compound, space group, system, method, result
SnGe, Pm, +3.38% shear strain between [010] and [001], DFT (PBEsol), mean distance to the nearest neighbour 2.601 Å; shortest distance from Ge to its first shell of neighbours 2.480 Å; longest distance from Ge to its first shell of neighbours 2.668 Å
In3P2Sb, Imm2, on the lattice of In3As2Sb, r2SCAN meta-GGA, mean distance to the nearest neighbour 2.657 Å; mean distance from the P site to its 4 nearest neighbours 2.641 Å
Li9Ge4, P6_3/mmc, "+2.4% uniaxial strain along [0001], other dimensions held", DFT (PBE), mean distance to the nearest neighbour 2.640 Å; shortest distance from Ge to its first shell of neighbours 2.443 Å; longest distance from Ge to its first shell of neighbours 3.223 Å
MnFe2Ni9, P4/mmm, "+1% biaxial strain in the (001) plane, other dimensions held", DFT (PBEsol), mean distance to the nearest neighbour 2.470 Å; shortest distance from Mn to its first shell of neighbours 2.496 Å; longest distance from Mn to its first shell of neighbours 2.509 Å
TiMoS2Se2, P3m1, on the lattice of WMoS2Se2, PBE+D3(BJ), mean distance to the nearest neighbour 2.437 Å; mean distance from the Ti site to its 6 nearest neighbours 2.458 Å
Fe2P-type Ni2P, -, "-3.6% uniaxial strain along [0001], other dimensions held", DFT (PBE), mean distance to the nearest neighbour 2.251 Å; shortest distance from Ni to its first shell of neighbours 2.200 Å; longest distance from Ni to its first shell of neighbours 2.622 Å
CdSnO2, Imma, on the lattice of MgSnO2, PBE+D3(BJ), mean distance to the nearest neighbour 2.194 Å; mean distance from the Cd site to its 4 nearest neighbours 2.244 Å
Pb2SeCTe5, P3m1, on the lattice of Sn2SeCTe5, rev-vdW-DF2, mean distance to the nearest neighbour 2.880 Å
Ga3AlN2P2, Cm, +0.75% shear strain between [010] and [100], DFT (PBEsol), mean distance to the nearest neighbour 2.046 Å; shortest distance from N to its first shell of neighbours 1.877 Å; longest distance from N to its first shell of neighbours 2.109 Å
In2GaPSb2, Imm2, +3.6% shear strain between [100] and [001], DFT (PBE), mean distance to the nearest neighbour 2.589 Å; shortest distance from In to its first shell of neighbours 2.585 Å; longest distance from In to its first shell of neighbours 2.866 Å
La2CdGe, Amm2, on the lattice of La2CdSi, DFT (PBE), mean distance to the nearest neighbour 3.001 Å; mean distance from the Ge site to its 2 nearest neighbours 2.805 Å
Sb2Se2Te, -, "sheet, -1.5% biaxial strain in its plane", DFT (PBE), mean distance to the nearest neighbour 2.912 Å; height between the outermost atoms 7.097 Å; shortest distance from Te to its first shell of neighbours 2.969 Å; longest distance from Te to its first shell of neighbours 2.969 Å